GGA-PBEsol run on SnLaMg in P4/nmm, #129 finished: average DOS within approximately ±0.2 eV of the Fermi level = 0.875 states/eV per atom, isotropic shear modulus μ (Hill approximation) = 29.30 GPa, VRH Young's modulus = 74.76 GPa, stiffness matrix element C11 = 99.07 GPa, stiffness matrix element C12 = 33.72 GPa, stiffness matrix element C13 = 39.61 GPa
LDA run on InRu3Y4 in P4/mmm, #123, on the lattice of Sc4Ru3In finished: average DOS within approximately ±0.2 eV of the Fermi level = 0.526 states/eV per atom
r²SCAN run on Zn4ScEu in Pmmm, #47 finished: average DOS within approximately ±0.2 eV of the Fermi level = 0.776 states/eV per atom, DOS spin polarization near EF = 38.73 %, isotropic shear modulus μ (Hill approximation) = 33.83 GPa, VRH Young's modulus = 85.38 GPa, maximum local spin moment = 6.843 μ_B, isotropic Poisson ratio (VRH) = 0.262
HSE run on YLuMg in I4mm, #107 (remark: doubtful: the average over energy may be far from the value at the Fermi level itself, and can even change the other way) finished: average DOS within approximately ±0.2 eV of the Fermi level = 0.786 states/eV per atom